DFT results

Compound, Space group, System, Method, Remark, E_vac − E_F [eV]
ZrMoN₂, "P6̄m2, No. 187", "(112̄0) face, 7.5 Å thick film", GGA-PBE, -, 3.64
Si3C, R3m, "(11-20) surface, 6.6 Å film", GGA-PBEsol, -, 4.81
W₂MoGeSi₅, "Cm, No. 8", "(010) face, 9.1 Å thick film", r²SCAN, -, 4.31
Ti3Sn2Sb2, C2/m, "(001) surface, 5.4 Å film", GGA-PBEsol, -, 4.42
nickel monoaluminide (NiAl), -, "(110)-oriented film, thickness ≈ 12 Å, Sn substituted for the outermost Al", vdW-DF, -, 4.02
TiNiGe₂, "Pmn2₁, No. 31", "(100) face, 3.9 Å thick film", GGA-PBEsol, -, 4.54
InSbTe3, R3m, "sheet, 3 layers", LDA, doubtful, 5.34
HfRu, -, "(110)-oriented film, approximately 9 Å thick", PBE+SOC, -, 4.04